Computed values

With RPBE, we obtain for Ir diffusion along the (11-21)[1-100] symmetric tilt grain boundary in hcp Ru (remark: the same calculation in r2SCAN missed its lab check) an energy of the substitutional Ir above the most stable state of Ir there of 0.00 eV and an energy of the pair of substitutional Ir and a vacancy on Ru sites above the most stable state of Ir there of 1.77 eV.